PBEsol gives SrAg2GaSi [I4mm, no. 107] an electron-phonon resistivity at 300 K of 14.4 μΩ-cm. r2SCAN gives Au4Ag3 [I4/mmm, no. 139] a formation enthalpy of -0.04 eV atom⁻¹. PBEsol gives Ag2Co5 [I4/mmm, no. 139] a density of 9.865 g/cm^3, an avg. NN distance r_NN of 2.464 Å, an a-axis lattice constant of 2.634 Å, a unit-cell edge length c of 24.77 Å and a mean first-shell distance at the Co site of 2.562 Å. PBEsol predicts that InAl3SbAs3 [P3m1] has an elastic stiffness constant C13 of 32.37 GPa, an elastic stiffness constant C33 of 127.2 GPa, an elastic stiffness constant C44 of 25.51 GPa, a ν_H of 0.282, a H_V (empirical estimate) of 4.754 GPa and a speed of sound (longitudinal, polycrystalline) of 4.863 km/s.